{"formula": "neutral complex [NbO(NH2OH)(OH)3(H2O)] in water", "case": "distorted octahedral, singlet, ligand bound by 1 O on N, protonated at amine N; ligand, in any protonation state: hydroxylamine", "xc": "ωB97M-V/SMD//B3LYP-D4 with no outer waters", "Wiberg bond order from Nb to the ligand's O on N": 0.45, "Nb–oxo bond order (Wiberg)": 1.77, "lowest Nb–OH Wiberg bond index": 0.66, "WBI_max(Nb–OH)": 0.79, "Wiberg bond index (WBI) of the Nb–water bond": 0.15}